DFT results

When the band of the symmetric Si-O stretch of O bonded to C and Si (mixed with the skeletal bend at Si bonded to C and three O; Si-C stretch of CH2 bonded to C and Si; one mode per cell) at the reacting site after the step O-H* + Si(nPr)(OMe)3 → O-Si(nPr)(OMe)2* + MeOH on a-SiO2 surface at a coverage of 4.1 OH/nm² (simulation cell of 1.5 nm²) is calculated with GGA-PBEsol (remark: one small patch, and a learned potential made the glass; the product may have lower forms), the ⟨d⟩ of the stretching bonds is 1.655 Å.